DFT results

- GaN, nearest-neighbor $\mathrm{P_{N}}$–$\mathrm{Li_{Ga}}$ pair, charge -1, spin 1/2, about C3v symmetry, nucleus: Ga with 3 N at 1.93 to 1.95 Å and 1 P at 2.24 Å, 2.24 Å from the atom with the most spin, mean of 3 alike: HSE06 nuclear quadrupole coupling constant (NQCC) of gallium-69 -7.23 MHz, quadrupolar asymmetry parameter η$_{Q}$ 0.34, integrated spin magnetization in the atom's Voronoi volume 0.017 electrons, spin-up minus spin-down s occupation in the atom's PAW sphere -0.001 electrons, p-projected spin magnetization within the atom's PAW sphere 0.003 electrons, d-orbital spin population in the atom's PAW sphere 0.005 electrons